Computed values

rhombohedral Br6KSn2Tl (R3)
functional: HSE06 hybrid DFT
remark: without LO-TO splitting
highest Γ-point phonon frequency: 178 1/cm

tetragonal ordered Mg0.5Cd0.25Zn0.25O (P-4m2), [001] axis strained uniaxially by +1%
functional: DFT (PBEsol)
remark: without LO-TO splitting
highest Γ-point phonon frequency: 609 1/cm

TaRuIrAl (Pmmm)
functional: r2SCAN meta-GGA
remark: without LO-TO splitting
highest Γ-point phonon frequency: 316 1/cm

orthorhombic ordered BeTe0.75Se0.25 (Amm2), under biaxial strain of +3% in the (010) plane, other dimensions fixed
functional: PET-MAD-S 1.6+D3(BJ) (machine-learned potential)
remark: without LO-TO splitting
highest Γ-point phonon frequency: 490 1/cm

trigonal GaIn2P3 (P3m1), (0001) biaxial strain, ε = -1.5%
functional: DFT (PBEsol)
remark: without LO-TO splitting
highest Γ-point phonon frequency: 362 1/cm

orthorhombic ordered In0.75Al0.25As0.75Sb0.25 (Pmm2)
functional: r2SCAN meta-GGA
remark: without LO-TO splitting
highest Γ-point phonon frequency: 336 1/cm

Ta2P3 (P-6m2)
functional: vdW-DF
remark: without LO-TO splitting
highest Γ-point phonon frequency: 489 1/cm

rhombohedral Hg5Mg2S7 (R3m), +4.5% shear deformation between [0001] and [1-100]
functional: r2SCAN meta-GGA
remark: without LO-TO splitting
highest Γ-point phonon frequency: 376 1/cm